Calculated properties

1. a single Pd adatom on bare NiAl(110): r²SCAN+rVV10 distance to the nearest Ni atom (at its lowest site) 2.47 Å, height above the clean surface's outermost atom (at its lowest site) 1.63 Å, Bader charge (at its lowest site) -0.86 e, magnitude of its Hirshfeld spin moment (at its lowest site) 0.00 μB
2. Pb/Ni(111) (single adatom): RPBE distance to the nearest Ni atom (at the easiest hop's saddle) 2.60 Å, height above the clean surface's outermost atom (at the easiest hop's saddle) 2.23 Å, Bader charge (at the easiest hop's saddle) 0.45 e, magnitude of its Hirshfeld spin moment (at the easiest hop's saddle) 0.12 μB